Within LAK with a full core hole on r2SCAN geometries, an O atom (neighbours Ga at 1.83 Å (which has 4 O), Zn at 1.96 Å (4 O), In at 2.06 Å (5 O)) in a-InGaZnO4 at a low density of 5.53 g/cm³ (defect-free, melt-quenched sample 4, broadened by 1 eV, energy scale aligned to the experimental peak of ZnO) (remark: not checked against measurements; a learned potential made the glass) is found to have an O K-edge XANES peak height (absolute cross section, peak 1 of 2) of 0.97 Mb and an absolute height of the 2nd of 2 peaks in the oxygen K-edge absorption spectrum of 0.56 Mb. Within rev-vdW-DF2 on r2SCAN+rVV10 geometries, the reaction Si-O + H2 → Si-H + H-O of one molecule with one Si-O bond in SiO2 in the amorphous state (single 1.65 Å bond picked for low TS energy, attacked Si 4-fold coordinated by O, leaving O 2-fold coordinated by Si, bond angle at that O 157°) (remark: not checked against measurements; a learned potential made the glass) is found to have an E(pre-reaction complex) − E(empty glass) − E(free molecule) of 0.09 eV. The etch step (*Si)SiF3 → *SiF + SiF2(g) (SiF2 leaving; once the site has reacted with 2 F2; Ge in place of one of the site's Si neighbours) on mono-F-terminated Si(100)-(2×1) (one F bonded to each dimer atom) (1.18 nm^2 surface supercell) was studied in rev-vdW-DF2//r2SCAN+rVV10 (remark: not checked against measurements), where its ΔE_r for forming the adsorbed products, before they desorb equals 1.89 eV. Within optB88-vdW//r2SCAN+rVV10, the reaction HfCpCl3 → Hf(C5H5)Cl2* + Cl* (HfCpCl3 = trichloro(cyclopentadienyl)hafnium) at a full inhibitor layer of aniline (bound by aniline → C6H6N* + ½ H2; 1.9 per nm²), less one molecule per cell, on bare Ru(0001) (1.57 nm² cell) (remark: not checked against measurements; an unconfirmed saddle) is found to have an energy of the transition state with respect to the separated reactants of -2.27 eV and a ΔE_TS, inhibited minus uninhibited surface, each at its best site of 0.01 eV. Within rev-vdW-DF2, the reaction MoO(OH)* → MoO2* + H* on Mo(111) (remark: this method puts whole depositions too far uphill) is found to have a reaction energy E_rxn, non-interacting separate adsorbates of -0.71 eV.